{"compound": "elementary step C₂H₅* + * → C₂H₄* + H* on Ni₂Al₃(10-11) with Al termination", "method": "r²SCAN+rVV10//rev-vdW-DF2", "remark": "not checked against measurements", "ΔE_rxn (species adsorbed separately) [eV]": -0.19}
{"compound": "elementary reaction ZrCl₄(ads) + AlH₃(ads) → AlH₃Cl(ads) + ZrCl₃(ads) on the Al-terminated (110) surface of ZrAl₃ (D0_23)", "method": "RPBE//rev-vdW-DF2", "remark": "this method puts whole depositions too far uphill", "ΔE_rxn (species adsorbed separately) [eV]": 0.72}
{"compound": "Si₃H₈_ads + I_ads → SiH₃SiH₂SiH₂_ads + HI_ads on the Si termination of hexagonal MoSi₂(10-11)", "method": "rev-vdW-DF2", "remark": "not checked against measurements; the surface itself rearranges; a bond is so stretched that an adsorbate may be little more than its pieces", "ΔE_rxn (species adsorbed separately) [eV]": 0.46}
{"compound": "Ge(111):H (1 H per top Ge)", "system": "etch step (*Ge)SiF3 → *GeF + SiF2(g) (SiF2 leaving), 1.25 nm² surface cell", "method": "RPBE//r²SCAN+rVV10", "remark": "r2SCAN+rVV10 missed its lab check on desorption", "rxn energy (to sep. products) [eV]": 2.29, "desorption energy E_des of the volatile product [eV]": -0.08}
{"compound": "CH₃CH₂OH* → CH₂CH₂OH* + H* on Ru(0001) already carrying 9.8 × 10¹⁴ CO/cm²", "system": "surface cell area 1.02 nm²", "method": "rev-vdW-DF2", "remark": "not checked against measurements", "ΔE_rxn (species adsorbed separately) [eV]": 0.04}
{"compound": "Ta₃N₅ glass", "system": "reaction Ta-N + HCl → Ta-Cl + H-N of one molecule with one Ta-N bond, single 1.89 Å bond picked for low TS energy, attacked Ta 5-fold coordinated by N, leaving N 3-fold coordinated by Ta with its other bonds at 93° and 172° to this one", "method": "r²SCAN on r²SCAN+rVV10 geometries", "remark": "the same calculation in r2SCAN+rVV10 missed its lab check on reaction energies; a learned potential made the glass; other bonds change too; the search is unsure in glasses with a metal; the molecule splits at another bond first; the attacked bond doesn't fully break", "overall reaction energy from the free gas molecule and guest-free glass to the product (negative if downhill) [eV]": 0.57}
{"compound": "amorphous Si2N2O with 1.7 NH2, 3.4 OH and 3.4 NH per nm²", "system": "etch step (*N)(*O)2Si(NH2) + HF(g) + HF(g) → (*N)(*O)2SiF + HF(g) + NH3(g) (HF replacing NH2, with a second HF as the proton's relay), at the Si that starts bonded to O at 1.63, O at 1.64, N at 1.71 and N at 1.72 Å, whose 1.71 Å bond breaks, 1.18 nm² cell", "method": "r²SCAN+rVV10", "remark": "not checked against measurements; its edge-sharing tetrahedra may be unusually reactive; one patch of a glass that a learned potential made; one site of one small amorphous model; the surface is metastable, as it has a lower form", "reaction energy from separated reactants to separated products [eV]": -0.92, "reaction energy before product desorption (relative to isolated reactants) [eV]": -2.08, "E(both gaseous products desorbed) − E(both adsorbed) [eV]": 1.15}
{"compound": "Ir(cyclo[CCH₂CH₂CHCHCH₂CH₂CH])* ⟶ Ir* + cyclo[CCH₂CH₂CHCHCH₂CH₂CH]* over iridium(211) with a preadsorbed O density of 3.7 nm⁻²", "system": "surface cell area 1.09 nm²", "method": "rev-vdW-DF2", "remark": "this method puts whole depositions too far uphill", "ΔE_rxn (species adsorbed separately) [eV]": 0.98}
{"compound": "reaction NO* → N* + O* on Al/Cu-terminated η2-CuAl(001) (axes b < c < a)", "method": "RPBE//rev-vdW-DF2", "remark": "not checked against measurements", "ΔE_rxn (species adsorbed separately) [eV]": -2.47}
{"compound": "amorphous SiO₂ with 4.1 × 10¹⁴ OH groups/cm²", "system": "reaction O-H* + O-BH2* → (O)2BH* + H2 (later ligand exchange; following O-H* + BH3 → O-BH2* + H2; the grafted B is bonded to one O and one OH of the surface), 1.45 nm² supercell", "method": "HSE06-D3(BJ)//r²SCAN+rVV10 with a ωB97M-V cluster correction", "remark": "not checked against measurements; one patch of a glass that a learned potential made", "E(separated products) − E(initial state) [eV]": -0.88, "energy change to the adsorbed products, before desorption [eV]": -0.98, "E_des of the gas-phase product [eV]": 0.09}
{"compound": "the reaction Ta((CH3)3CN)(N(CH3)2)(NH)* + H* → Ta((CH3)3CN)(NH)* + HN(CH3)2* on N-terminated ε-TaN(10-11)", "method": "rev-vdW-DF2", "remark": "this method puts whole depositions too far uphill", "ΔE_rxn (species adsorbed separately) [eV]": 1.17}
{"compound": "elementary step H₂O₂* + * → OOH* + H* on Pt(111)", "method": "RPBE//rev-vdW-DF2", "remark": "not checked against measurements", "ΔE_rxn (species adsorbed separately) [eV]": 0.40}
{"compound": "Si₃H₈* → SiH₃SiH₂* + SiH₃* on F-precovered, Si-terminated Mo₃Si(110) (14.8 F/nm²)", "system": "surface cell area 1.35 nm²", "method": "optB88-vdW//rev-vdW-DF2", "remark": "not checked against measurements; the surface itself rearranges; the layer rearranges into a lower form than its reference; it may split as it lands; the layer rearranges into a higher form than its reference, and a lower one may exist; the layer has a lower arrangement that the search missed; may include a further rebuilding of the surface", "ΔE_rxn (species adsorbed separately) [eV]": 0.12}
{"compound": "the reaction Hf(CH3)2* → Hf(CH3)* + CH3* on Si-terminated HfSi(210) (axes b < c < a)", "method": "r²SCAN+rVV10//rev-vdW-DF2", "remark": "this method puts whole depositions too far uphill", "ΔE_rxn (species adsorbed separately) [eV]": 1.15}
{"compound": "Br-loss step SiH₂Br₂* → SiH₂Br* + Br* on the ScSi(010) slab (Sc/Si-terminated, bulk cell edges c < a < b)", "method": "RPBE//rev-vdW-DF2", "remark": "not checked against measurements; an adsorbate has partly split; a bond is so stretched that an adsorbate may be little more than its pieces", "ΔE_rxn (species adsorbed separately) [eV]": -0.75}
{"compound": "a-Si₃N₄ slab carrying 4.3 F and 4.3 NH per nm² of surface", "system": "etch step (*N)2(*NH)SiF + HF(g) → (*N)2SiF2···*NH2 (HF adding across the Si-N back bond (to *NH)), at the Si initially bonded to F (1.59 Å) and three N (1.69, 1.80 and 1.84 Å), 1.16 nm² cell", "method": "r²SCAN+rVV10", "remark": "not checked against measurements; its edge-sharing tetrahedra may be unusually reactive; one patch of a glass that a learned potential made; one site of one small amorphous model; other bonds change too; the surface is metastable, as it has a lower form", "product energy minus the sum of the isolated reactant energies [eV]": -2.92}
{"compound": "Nb₂O₅ glass", "system": "reaction Nb-O + H2 → Nb-H + H-O of one molecule with one Nb-O bond, single 3.99 Å bond picked for low TS energy, attacked Nb 6-fold coordinated by O, leaving O 2-fold coordinated by Nb with its other bonds at 55° and 167° to this one", "method": "r²SCAN+rVV10", "remark": "this method missed its lab check on reaction energies; a learned potential made the glass; other bonds change too; the search is unsure in glasses with a metal; reducing the cations instead may be far more favourable; the attacked bond doesn't fully break; counted from a lower form of the glass", "overall reaction energy from the free gas molecule and guest-free glass to the product (negative if downhill) [eV]": 0.29}
{"compound": "c(4×4)β reconstruction of clean AlAs(001)", "system": "reaction Ga(C2H5)3(g) → Ga(C2H5)2* + C2H5* (dissociative adsorption) at the two atoms of one dimer (bare As and bare As), central dimer of the block, 1.28 nm² surface cell", "method": "HSE06-D3(BJ)//r²SCAN+rVV10", "remark": "not checked against measurements; other bonds change too", "reaction energy with the separated reactants as the zero of energy, to the product [eV]": -0.43}
{"compound": "the reaction SiH2I2* → SiH2I* + I* on Si-terminated TaSi2(10-12) precovered with 11.8 Si per nm²", "system": "1.53 nm² cell", "method": "RPBE//rev-vdW-DF2", "remark": "not checked against measurements", "ΔE_rxn (species adsorbed separately) [eV]": -1.33}
{"compound": "*SiICH3 → *SiCH3 + *I on the Si/Ti-terminated Ti5Si3(0001) facet", "method": "r²SCAN+rVV10//rev-vdW-DF2", "remark": "not checked against measurements; run without spin, with rev-vdW-DF2's change with spin added; the program warned about an electronic state", "ΔE_rxn (species adsorbed separately) [eV]": -1.19}
{"compound": "elementary step cyclo[CCHCHCHCH]* + O* -> cyclo[CCCHCHCH]* + OH* on the Rh(100) surface", "method": "r²SCAN+rVV10//rev-vdW-DF2", "remark": "not checked against measurements", "ΔE_rxn (species adsorbed separately) [eV]": 0.06}
{"compound": "conversion of Mo((CH₃)₃CN)2(NH₃)* to Mo((CH₃)₃CN)2* + NH₃* on the Mo/N-terminated (001) facet of β-Mo₂N", "method": "RPBE//rev-vdW-DF2", "remark": "this method puts whole depositions too far uphill; the program warned about an electronic state", "ΔE_rxn (species adsorbed separately) [eV]": -0.64}
{"compound": "Y₂Si₂O₇ glass", "system": "reaction Y-O + NH3 → Y-NH2 + H-O of one molecule with one Y-O bond, at one representative 2.37 Å Y–O bond, attacked Y coordinated by 7 O, leaving O by 1 Si and 2 Y at 87° and 129° to that bond", "method": "r²SCAN on r²SCAN+rVV10 geometries", "remark": "the same calculation in r2SCAN+rVV10 missed its lab check on reaction energies; a learned potential made the glass; other bonds change too; the search is unsure in glasses with a metal; the attacked bond doesn't fully break", "overall reaction energy from the free gas molecule and guest-free glass to the product (negative if downhill) [eV]": 2.17}
{"compound": "B/P co-doped amorphous silica (3 B and 2 P per 14 Si, Si₂₈B₆P₄O₇₅ supercell)", "system": "reaction Si-O + H2S → Si-SH + H-O of one molecule with one Si-O bond, single typical site: bond length 1.61 Å, Si under attack with 4 O neighbors, departing O with 2 Si neighbors and a bond angle of 150°", "method": "r²SCAN+rVV10", "remark": "this method missed its lab check on reaction energies; the glass is a bond-switching model", "overall reaction energy from the free gas molecule and guest-free glass to the product (negative if downhill) [eV]": 1.34}